First-principles data

r²SCAN+rVV10 predicts that Na2Mg(CO3)2 in R-3 has a G_iso of 43.1 GPa, a polycrystalline Young's modulus E of 110 GPa, an effective isotropic Poisson ratio of 0.274, a C11 of 193 GPa, a C12 of 51.8 GPa and a C13 of 38.8 GPa.